LaYTl2Te2S2 [P2/m]; PBEsol; volume per atom 31 Å3/atom
MgZn3Se2Te2 [P3m1], at a pressure of 4 GPa; PET-OMat-S+D3(BJ) (machine-learned potential); volume per atom 25 Å3/atom